Calculated properties

## CdTeMoO6 [P-42_1m], isolated sheet, 1 layer
r2SCAN+D3(BJ) results
m_h* (harmonic average over directions): 3.537 m_0

## LaAlTa2O8 [Cm]
mBJ results
remark: doubtful
m_h* (harmonic average over directions): 3.640 m_0

## Al4SbAs3 [P-43m]
WC results
m_h* (harmonic average over directions): 0.182 m_0

## Al2CS [R3m]
GGA-PBEsol results
m_h* (harmonic average over directions): 0.481 m_0
Hill-averaged shear modulus G_H: 59.38 GPa
aggregate Young's modulus Y (VRH): 148.3 GPa
elastic constant C11: 223.5 GPa
elastic constant C12: 67.22 GPa

## Sc2InGa2N5 [Cm]
r2SCAN+D3(BJ) results
m_h* (harmonic average over directions): 0.503 m_0

## Sn3ZnO4 [Amm2], isolated sheet, 2 layers
PBE+D3 results
m_h* (harmonic average over directions): 1.145 m_0

## B4PN3 [P-43m]
r²SCAN results
m_h* (harmonic average over directions): 0.413 m_0
ΔE_mix vs. F-43m BN and F-43m BP: 509.9 meV atom⁻¹

## Sr3ZrSn2O9 [Cmmm]
r²SCAN results
m_h* (harmonic average over directions): 1.153 m_0

## SnGeSi14 [Amm2]
r²SCAN results
m_h* (harmonic average over directions): 0.202 m_0

## W2S3Te [Pmc2_1]
r2SCAN+D3(BJ) results
m_h* (harmonic average over directions): 0.830 m_0

## Ga10AlSbP12 [P1]
GGA-PBEsol results
remark: doubtful: the gap is so narrow that the bands may be inverted
m_h* (harmonic average over directions): 0.797 m_0

## MgCd2Cl6 [P-31m], sheet, 2 layers
revPBE+D3(BJ) results
remark: doubtful
m_h* (harmonic average over directions): 1.476 m_0

## Bi4S5Te [C2/m]
DFT-LDA results
m_h* (harmonic average over directions): 0.327 m_0

## Hg2ZnCdTe4 [I-42m]
GGA-PBE results
remark: doubtful: the gap is so narrow that the bands may be inverted
m_h* (harmonic average over directions): 0.052 m_0

## Ge2Si2N4SO [Cm]
GGA-PBE results
remark: doubtful
m_h* (harmonic average over directions): 1.520 m_0

## Pb2SO5 [C2/m]
GGA-PBE results
m_h* (harmonic average over directions): 1.980 m_0